{"formula": "ordered Mg₀.₅Cd₀.₅Te", "sg": "P4̄m2, #115", "case": "-2.4% uniaxial strain along [001]", "xc": "PBEsol", "energy relative to the unstrained cell [meV/atom]": 1.285, "uniaxial stress, positive in tension [GPa]": -0.477}